Computed values

Formula & Space group & Case & Method & Remark & γ$_{surf}$ [J m⁻²] \\
\hline
Cs2NpBr6 & Fm-3m & (111) surface, 19.0 Å film & PET-OMat-S (machine-learned potential) & - & 0.03 \\
FeSbSe(010) surface & P2$_{1}$/c, #14 & 12.1 Å thick film & DFT (PBEsol) & - & 1.16 \\
Ga$_{4}$NP$_{2}$Sb(11$\bar{2}$0) surface & P3m1, #156 & 5.7 Å thick film & BLYP & doubtful: it includes the strain energy of another functional's geometry & 0.13 \\
Ta4CoP & P4/mcc & (101) surface, 5.7 Å film & DFT (r2SCAN) & - & 2.69 \\
La$_{2}$MnNiO$_{6}$(010) surface & P2$_{1}$/c, #14 & 8.1 Å thick film & r²SCAN+rVV10 & - & 1.70 \\
Pd$_{2}$NiSn$_{4}$(10$\bar{1}$1) surface & R$\bar{3}$m, #166 & 7.2 Å thick film & hybrid DFT (HSE06) & doubtful: it includes the strain energy of another functional's geometry & 0.77 \\
MgHg$_{2}$Te$_{3}$(010) surface & Cc, #9 & 13.7 Å thick film & DFT (PBEsol) & - & 0.26 \\
MoRu$_{2}$(0001) surface & P6$_{3}$/mmc, #194 & 13.0 Å thick film & DFT (r2SCAN) & - & 2.16 \\
TaCo$_{8}$(110) surface & I4/mmm, #139 & 10.6 Å thick film & HSEsol & doubtful: it includes the strain energy of another functional's geometry & 1.90 \\
MgHg2Zn2Se5 & I-4m2 & (100) surface, 8.3 Å film & r²SCAN+D4 & - & 0.41 \\
Pt$_{5}$Ag$_{4}$(110) surface & I4/mmm, #139 & 12.0 Å thick film & HISS & doubtful: it includes the strain energy of another functional's geometry & 1.33 \\
NbWB & Cmcm & (001) surface, 6.3 Å film & DFT (r2SCAN) & - & 3.72 \\